DFT results

- Cs₂ClBr [P4/mmm], neutral cesium monovacancy, 32-atom supercell: DFT (r2SCAN) average outward relaxation of the first-neighbor shell around the defect 0.116 Å, greatest distance moved by any host atom 0.241 Å
- HfZrGe₂O₈ [I4̄], neutral germanium monovacancy (site 1 of 2), 24-atom supercell: revPBE net spin magnetisation per cell 4 μ_B, max. atomic spin moment ms 0.434 μ_B
- (010) Hf₃SiO₈ surface [Cmmm], d_slab = 9.9 Å: PBE0@PBE calculated band gap 4.78 eV
- Cu3Sn, (0001) film, about 9 Å thick, with Ga for the outermost Sn: DFT (PBE) work function φ 4.62 eV
- (110) WGeSi surface [I4mm], d_slab = 4.6 Å: DFT (PBEsol) work function φ 4.56 eV
- MgCdIn4S8 [F-43m]: DFT (r2SCAN) unit-cell parameter a 10.86 Å
- (100) intermetallic K₂Au₃ surface [Immm], d_slab = 9.7 Å: r2SCAN+D4 (remark: doubtful) electronic DOS in a window of about ±0.2 eV centered on the Fermi energy 0.164 states/eV per atom
- H₅As₃O₁₀ [P1̄], two-dimensional crystal, 1-layer slab: rev-vdW-DF2 cleavage energy Ecl 0.55 J m⁻²
- SiSSe, substitutional bismuth impurity at the selenium site in a sheet, 1 of 12 replaced: hybrid DFT (HSE06) (remark: doubtful) work function φ 5.25 eV
- Ge3Si [R3m], (11-20) surface, 9.8 Å film, hydrogen-capped: PBEsol+D3(BJ)-ATM E_vac − E_VBM 4.34 eV
- (010) SnSi₃CGe₃ surface [Cm], d_slab = 7.7 Å: DFT (PBEsol) work function φ 4.66 eV
- Zn₂SnSiO₆ [R3]: SCAN (remark: doubtful: it includes the strain energy of another functional's geometry) ΔHf -2.06 eV per atom